* La₄YGa₅ in P4/mmm: r²SCAN real part of the dielectric function at 633 nm -5.9, imaginary part of the dielectric function at 633 nm 26
* C₁₉H₁₉NO in Cc: r2SCAN+rVV10 average Bader volume per C atom 9.4 Å^3, average Bader volume per H atom 6.7 Å^3, average Bader volume per O atom 11.8 Å^3, average Bader volume per N atom 16.9 Å^3
* Rb₂VSe₃ in C2/m: HSE calculated energy gap 2.24 eV
* Hf2VPd in P4/mmm: r²SCAN total DOS at the Fermi energy calculated with SOC 0.82 per eV per atom
* Sc2Mg2Pd in I4/mmm: r²SCAN average net Bader charge per Sc atom 1.33 e, average net Bader charge per Mg atom -0.27 e, average net Bader charge per Pd atom -2.13 e
* Ba2BiPtO6 in Fm-3m: r²SCAN electronic density of states at the Fermi level N(E_F) 0.55 per eV per atom
* TaNb in Cmmm: r²SCAN total DOS at the Fermi energy calculated with SOC 1.37 per eV per atom, cohesive energy E_c including the spin-orbit interaction 6.93 eV atom⁻¹
* Y5Ge2O12 in C2/m: r²SCAN (remark: metallic, and in good metals electrons carry most of the heat) B/G ratio 2.23, longitudinal sound velocity v_L 7.06 km/s, transverse acoustic velocity 3.74 km/s, Debye-averaged speed of sound 4.18 km/s, Debye temperature θ_D 533 K, theoretical minimum κ_L 1.5 W/(m·K)
* HgSn₂I₄ in R3̄m: r2SCAN+rVV10 average volume per atom 40.4 Å3/atom
* Ni₂Cu₃Al in Cmmm: r²SCAN average Bader volume per Ni atom 12.8 Å^3, average Bader volume per Cu atom 12.2 Å^3, average Bader volume per Al atom 5.8 Å^3
* FrGeH₃ in Pmn2₁: r2SCAN+rVV10 Ge 4s electron count per atom (filled states) 1.5, centre of gravity of the occupied Ge 4s states with respect to the top of the valence band -7.43 eV, Ge 4p electron count per atom (filled states) 2.9, centre of gravity of the occupied Ge 4p states with respect to the top of the valence band -2.64 eV, H 1s electron count per atom (filled states) 1.1, centre of gravity of the occupied H 1s states with respect to the top of the valence band -4.65 eV
* C₁₄H₂₈CoNa₂O₂₀ in P1̄: r2SCAN+U+rVV10 E_hull 73 meV per atom, volumetric mass density 1.85 g/cm³
* Li₂BaV₂O₇ in R32: r²SCAN splitting of the top two valence bands 0.03 eV
* Tl₂HgAuCl₆ in C2/m: HSE calculated energy gap 1.52 eV
* NaCuPdF₆ in P4₂nm: r2SCAN+U average volume per atom 12.4 Å3/atom
* LaB in Cmcm: r2SCAN+rVV10 elastic tensor component C44 4.0 GPa, elastic tensor component C55 42.1 GPa, elastic tensor component C66 1.9 GPa